First-principles data

Formula; Space group; System; Functional; Remark; Result
HfCdO3; R-3; +1.6% biaxial strain in the (10-10) plane; DFT (r2SCAN); without LO-TO splitting; highest Γ-point phonon frequency 645 cm^-1
Au3HfS4; P-43m; -; SCAN; -; DOS within ~0.2 eV of E_F 0.869 states/eV per atom